Calculated properties

IrSiTa in P2$_1$/m, Zn substitutional on Si ($\mathrm{Zn_{Si}}$) (next to 5 Ir and 4 Ta), 1 out of 12 by DFT (r2SCAN) → cell parameter a 6.394 angstrom, length of lattice vector b 3.798 angstrom, lattice parameter c 10.95 angstrom, average bond length at the dopant site (9 nearest neighbors) 2.582 angstrom, change in cell volume per atom 0.319 %
BrTe$_2$ in Pnma, P substitutional on Te ($\mathrm{P_{Te}}$) (site 1 of 4), 1 out of 32 by r2SCAN+D3(BJ) → cell parameter a 14.83 angstrom, length of lattice vector b 4.003 angstrom, lattice parameter c 13.31 angstrom, average bond length at the dopant site (4 nearest neighbors) 2.843 angstrom, change in cell volume per atom -1.891 %
InNp$_2$Pt$_2$ in P4/mbm by DFT (PBEsol) (remark: not the ground state) → cell parameter a 7.630 angstrom, lattice parameter c 3.653 angstrom, density 15.29 g/cm^3, mean nearest-neighbour distance 2.845 angstrom, shortest interatomic distance 2.812 angstrom
SnPtSe4 in P-3m1 by r2SCAN+rVV10 → cell parameter a 3.773 angstrom, lattice parameter c 11.63 angstrom
ε-Fe by DFT (r2SCAN) → cell parameter a 2.433 angstrom, lattice parameter c 3.847 angstrom
Ag$_2$Al$_3$ in C2/m by DFT (r2SCAN) → cell parameter a 4.902 angstrom, length of lattice vector b 13.85 angstrom, lattice parameter c 3.020 angstrom, density 6.038 g/cm^3, mean nearest-neighbour distance 2.726 angstrom, mean interatomic distance between silver and its 12 nearest neighbouring atoms 2.864 angstrom
Cd$_5$MgTe$_6$ in P$\bar{4}$m2 by DFT (r2SCAN) → cell parameter a 4.631 angstrom, lattice parameter c 19.58 angstrom
CuRuSr$_2$Zn$_6$ in C2/m by DFT (r2SCAN) → cell parameter a 11.12 angstrom, length of lattice vector b 6.443 angstrom, lattice parameter c 6.817 angstrom, density 5.922 g/cm^3, mean nearest-neighbour distance 2.558 angstrom, angle β between the conventional lattice vectors a and c 122.8 deg
C$_3$Sc$_4$ in I$\bar{4}$3d, As substitutional on C ($\mathrm{As_{C}}$), 1 out of 12 by DFT (r2SCAN) → cell parameter a 7.319 angstrom, average bond length at the dopant site (4 nearest neighbors) 2.525 angstrom, change in cell volume per atom 4.841 %
RbNiInCl6 in P312 by DFT (r2SCAN) → cell parameter a 6.399 angstrom, lattice parameter c 7.422 angstrom
AuPt$_9$V$_2$ in P4/mmm by DFT (PBEsol) → cell parameter a 3.891 angstrom, lattice parameter c 11.72 angstrom
AlAs$_7$Ga$_7$Sb in R3m by DFT (r2SCAN) → cell parameter a 4.051 angstrom, lattice parameter c 79.38 angstrom